Simulation summary

At the r2SCAN level, In4PtCe [Cmcm] shows a max. atomic moment of 1.06 μ_B, a saturation magnetisation μ_0M_s of 0.00 T, a Fermi-level spin polarization magnitude of 0.0 % and an energy change from FM to the most stable non-FM ordering of -19 meV per magnetic atom. At the evGW0 level, AlLiNa2P2 [P-4m2] shows a calculated bandgap energy of 2.51 eV. According to HSE06, BaCO3 [R3m] has a calculated minimum vertical gap between the valence and conduction bands of 6.82 eV. At the r²SCAN+rVV10 level, orthorhombic GeS shows an enthalpy of formation of -0.28 eV/atom. As measured, it has a formation enthalpy of -69 kJ/mol (298 K). At the r²SCAN+rVV10 level, CaFeO2Br [P4mm] shows a net spin moment of 0.00 μ_B/atom. According to HSE06, BaGeBr4 [P21] has a calculated minimum vertical gap between the valence and conduction bands of 4.14 eV. At the r²SCAN+rVV10 level, Zn2CoSe3·8H2O [Pmn21] shows a ρ of 2.68 g/cm^3, an energy relative to competing phases of 25 meV/atom and a cohesive energy (E_coh) of 3.51 eV/atom. At the r2SCAN level, WSbO5F [Ima2] shows a calculated minimum vertical gap between the valence and conduction bands of 3.17 eV. According to r²SCAN+rVV10, Sn2Na2O3 [I2_13] has a ρ of 4.89 g/cm^3, an energy relative to competing phases of 138 meV/atom and a cohesive energy (E_coh) of 4.09 eV/atom. According to PBEsol, V2Al3Li5O10 [C2/m] has a bandwidth W of the frontier d manifold of 1.09 eV, a largest transfer integral within the frontier d-band manifold of 0.339 eV and a spread of the on-site energies of the frontier d orbitals of 0.02 eV. According to r²SCAN+rVV10, WAg2Se4 [I-4] has a calculated minimum vertical gap between the valence and conduction bands of 1.16 eV. According to r2SCAN, ZnNb5Si2 [I4/mcm] has a mean atomic volume of 16.3 Å³ per atom. According to r²SCAN+rVV10, InAg2Li4 [P2/m] has a mean atomic volume of 16.6 Å³ per atom. At the PBE level, SnPr2S5 [Pbam] shows a ρ of 5.15 g/cm^3, an energy relative to competing phases of -7 meV/atom and a density of states at the Fermi energy of 0.02 per eV per atom. In experiments on it, the density is 5.382 g/cm³ (orthorhombic, from X-ray cell). At the r2SCAN level, Zr2ThO6 [C2/c] shows an enthalpy of formation of -3.84 eV/atom. At the PBE level, Zn4Sm [C2/m] shows an enthalpy of formation of -0.30 eV/atom. According to HSE06, TeO2 [P21] has an enthalpy of formation of -0.91 eV/atom. In experiments on TeO2 (P41212), the formation enthalpy is -322.6 kJ/mol (298 K). According to r²SCAN+U+rVV10, V2MgO5 [Cmcm] has a ρ of 3.42 g/cm^3 and an energy relative to competing phases of 41 meV/atom. At the PBE level, Mg2CuAlGe2 [P-4m2] shows an enthalpy of formation of -0.14 eV/atom. According to r²SCAN+rVV10, Sn2AuK [I-42m] has a mean atomic volume of 36.3 Å³ per atom. At the r2SCAN level, BaRu2O6 [P-31m] shows a net spin moment of 0.00 μ_B/atom. At the r2SCAN level, Al9Mn8Si7 [P4mm] (remark: the magnetic order is undecided) shows a net spin moment of 0.04 μ_B/atom. According to r2SCAN, Bi2Ac3Sb [P-3m1] has an enthalpy of formation of -1.37 eV/atom. According to r2SCAN, (H3O)Na2(HSO4)(SO4)·H2O [P1] has a net spin moment of 0.00 μ_B/atom.